{"compound": "K2AgAuTe2", "space_group": "P-6m2", "method": "r2SCAN+rVV10", "remark": "without LO-TO splitting", "highest phonon wavenumber at q = 0 (without LO–TO splitting) [cm^-1]": 151}